[linear response in r2SCAN] Ti2TcB2 (space group #127): electron-phonon mass enhancement parameter λ at the r2SCAN level = 0.21
[linear response in r2SCAN] SrAgAl (space group P213): electron-phonon mass enhancement parameter λ at the r2SCAN level = 0.27
[linear response in r2SCAN] fluorite-type AuGa2: electron-phonon mass enhancement parameter λ at the r2SCAN level = 0.57 [measured: electron–phonon coupling constant 0.442 (fluorite, single crystal, by McMillan's formula, from measured Tc, assuming mu* = 0.1)]
[linear response in r2SCAN] LaAgBi2 (space group P4/nmm): electron-phonon mass enhancement parameter λ at the r2SCAN level = 0.42
[linear response in r2SCAN] RbK7ZnSn (space group #156): electron-phonon mass enhancement parameter λ at the r2SCAN level = 0.11
[linear response in r2SCAN] PdAg2 (space group #139): electron-phonon mass enhancement parameter λ at the r2SCAN level = 0.12
[linear response in r2SCAN] LiRh6SiP3 (space group P-6m2): electron-phonon mass enhancement parameter λ at the r2SCAN level = 0.48
[linear response in r2SCAN] LiTc3Pd2 (space group #187): electron-phonon mass enhancement parameter λ at the r2SCAN level = 1.16